Th2AsON (P3m1); r2SCAN with the gap of HSE06, with independent particles; highest principal refractive index at 1550 nm 3.00
ordered Mg0.75Zn0.25Te (I-42m); r2SCAN with the gap of HSE06, with independent particles; highest principal refractive index at 1550 nm 2.39
zinc-blende CdS (F-43m); r2SCAN with the gap of HSE06, with independent particles; highest principal refractive index at 1550 nm 2.31
Cd4BeTe5 (I-4); r2SCAN with the gap of HSE06, with independent particles; highest principal refractive index at 1550 nm 2.73
gamma-gallium selenide (R3m); r2SCAN with the gap of HSE06, with independent particles; highest principal refractive index at 1550 nm 2.74